Computed values

Calculations on MgHf2S4 (Fd-3m) with r2SCAN, for the best-conducting or the mean polarisation yield an energy of the lowest plasmon for the best-conducting or the mean polarisation of 1.81 eV.
Calculations on Ti3O2N2 (Cmmm) with r2SCAN, for the best-conducting or the mean polarisation (remark: above a zero of ε1 at 2.09 eV that is too damped to count) yield an energy of the lowest plasmon for the best-conducting or the mean polarisation of 12.48 eV.
With PBEsol, for the best-conducting or the mean polarisation, we obtain for rhombohedral C2TaZr (R-3m, rhombohedral) (wavelength: 633, thickness: 10) (remark: above a zero of ε1 at 1.78 eV that is too damped to count) an energy of the lowest plasmon for the best-conducting or the mean polarisation of 17.01 eV.
Calculations on trigonal Ca2P5Th4 (P-3m1, trigonal) (wavelength: 555, thickness: 200) with PBEsol, for the best-conducting or the mean polarisation yield an energy of the lowest plasmon for the best-conducting or the mean polarisation of 1.48 eV.
With r2SCAN, for the best-conducting or the mean polarisation, we obtain for orthorhombic AlCa (Cmcm, orthorhombic) (remark: above a zero of ε1 at 4.30 eV that is too damped to count) an energy of the lowest plasmon for the best-conducting or the mean polarisation of 11.80 eV.
Calculations on cubic MoTa (Pm-3m, cubic) (wavelength: 633, thickness: 10) with r2SCAN, for the best-conducting or the mean polarisation (remark: above a zero of ε1 at 2.14 eV that is too damped to count) yield an energy of the lowest plasmon for the best-conducting or the mean polarisation of 11.46 eV.
With r2SCAN, for the best-conducting or the mean polarisation, we obtain for trigonal As2Sn5Te2 (P-3m1, trigonal) (remark: above a zero of ε1 at 0.28 eV that is too damped to count) an energy of the lowest plasmon for the best-conducting or the mean polarisation of 15.28 eV.
With r2SCAN, for the best-conducting or the mean polarisation, we obtain for trigonal Ga5N4 (P3m1, trigonal) (remark: above a zero of ε1 at 1.42 eV that is too damped to count) an energy of the lowest plasmon for the best-conducting or the mean polarisation of 18.44 eV.
Calculations on Na4Cu2GeSbS2 (I4/mmm) with r2SCAN, for the best-conducting or the mean polarisation (remark: above a zero of ε1 at 2.92 eV that is too damped to count) yield an energy of the lowest plasmon for the best-conducting or the mean polarisation of 14.07 eV.
With r2SCAN, for the best-conducting or the mean polarisation, we obtain for TiMoRe2 (P4/mmm) (remark: above a zero of ε1 at 0.78 eV that is too damped to count) an energy of the lowest plasmon for the best-conducting or the mean polarisation of 15.45 eV.
With r2SCAN, for the best-conducting or the mean polarisation, we obtain for tetragonal KMg2PSb (P4/nmm, tetragonal) an energy of the lowest plasmon for the best-conducting or the mean polarisation of 2.09 eV.
Calculations on cubic AlHf4S4Se4 (F-43m, cubic) with r2SCAN+rVV10, for the best-conducting or the mean polarisation (remark: above a zero of ε1 at 0.38 eV that is too damped to count) yield an energy of the lowest plasmon for the best-conducting or the mean polarisation of 0.81 eV.
Calculations on La2Nb3O9 (Imma) (wavelength: 633, thickness: 10) with PBEsol, for the best-conducting or the mean polarisation yield an energy of the lowest plasmon for the best-conducting or the mean polarisation of 2.27 eV.
With r2SCAN+rVV10, for the best-conducting or the mean polarisation, we obtain for tetragonal K3O7W2 (I4/mmm, tetragonal) an energy of the lowest plasmon for the best-conducting or the mean polarisation of 1.72 eV.
With r2SCAN, for the best-conducting or the mean polarisation, we obtain for tetragonal Al4La3O7 (I4/mmm, tetragonal) (remark: above a zero of ε1 at 2.54 eV that is too damped to count) an energy of the lowest plasmon for the best-conducting or the mean polarisation of 11.45 eV.
With r2SCAN, for the best-conducting or the mean polarisation, we obtain for hexagonal CaN4Ti3 (P63/mmc, hexagonal) an energy of the lowest plasmon for the best-conducting or the mean polarisation of 1.86 eV.
With r2SCAN, for the best-conducting or the mean polarisation, we obtain for tetragonal B15H2Nd2Sr (I4/mmm, tetragonal) an energy of the lowest plasmon for the best-conducting or the mean polarisation of 1.78 eV.
With r2SCAN, for the best-conducting or the mean polarisation, we obtain for tetragonal Cs8Pt (I4/m, tetragonal) an energy of the lowest plasmon for the best-conducting or the mean polarisation of 1.82 eV.
With r2SCAN, for the best-conducting or the mean polarisation, we obtain for tetragonal Fe2Nb4O11Sr3 (P4/mmm, tetragonal) (wavelength: 633, thickness: 10) (remark: above a zero of ε1 at 1.47 eV that is too damped to count) an energy of the lowest plasmon for the best-conducting or the mean polarisation of 13.09 eV.
Calculations on tetragonal KLiPSbZn (P4/nmm, tetragonal) with r2SCAN, for the best-conducting or the mean polarisation (remark: above a zero of ε1 at 2.21 eV that is too damped to count) yield an energy of the lowest plasmon for the best-conducting or the mean polarisation of 12.91 eV.
With r2SCAN+rVV10, for the best-conducting or the mean polarisation, we obtain for orthorhombic AgAu2Rb2 (Immm, orthorhombic) an energy of the lowest plasmon for the best-conducting or the mean polarisation of 6.44 eV.
With r2SCAN, for the best-conducting or the mean polarisation, we obtain for orthorhombic Al4Li (Cmmm, orthorhombic) an energy of the lowest plasmon for the best-conducting or the mean polarisation of 15.01 eV.
With r2SCAN, for the best-conducting or the mean polarisation, we obtain for hexagonal K4ORb2 (P-6m2, hexagonal) an energy of the lowest plasmon for the best-conducting or the mean polarisation of 2.99 eV.
With r2SCAN, for the best-conducting or the mean polarisation, we obtain for orthorhombic KNbO6SrW (Pmmm, orthorhombic) an energy of the lowest plasmon for the best-conducting or the mean polarisation of 2.41 eV.